compound	symmetry	case	theory	remark	calculated band-gap energy [eV]	expt.
NbWSe2Te2	P3m1	+2.4% uniaxial strain along [1-100]	rev-vdW-DF2	-	0.00	-
trigonal Se	-	-	hybrid DFT (HSE06)	-	1.06	band gap 1.77 eV (hexagonal)
tetragonal CuSn2 intermetallic	I4/mmm	-	DFT (PBEsol)	-	0.00	-
La2ReO5	I4/m	-1.5% uniaxial strain along [110]	HSE06@PBE	-	2.21	-
orthorhombic barium silicide BaSi	Cmcm	at p = 0.5 GPa	DFT (r2SCAN)	-	0.00	-
orthorhombic ScInAlGaN4	Imma	(010) plane strained biaxially by -0.8%	DFT (r2SCAN)	doubtful: the k-points may have missed a band edge, or a crossing of bands	2.55	-
HfMoTe4	-	sheet, -0.8% biaxial strain in its plane	hybrid DFT (HSE06)	-	0.00	-
Zn3In2O6	P3m1	-	PBE+D3	-	0.56	Zn3In2O6 (lamellar, wurtzite-type ZnO slabs interspersed with InO3 lamella, R-3m): band gap 2.6 eV